Simulation summary

orthorhombic SBT [Cmc2₁], Sc dopant on a Ta site (ScTa) by DD-RSH-CAM => nearest-neighbour distance dNN of Sc (neighbour: O), charge +2 1.97 Å, Sc displacement from the ideal lattice site, charge state +2 0.16 Å, nearest-neighbour distance dNN of Sc (neighbour: O), charge +1 1.94 Å, Sc displacement from the ideal lattice site, charge state +1 0.28 Å, nearest-neighbour distance dNN of Sc (neighbour: O), charge -2 2.02 Å, Sc displacement from the ideal lattice site, charge state -2 0.03 Å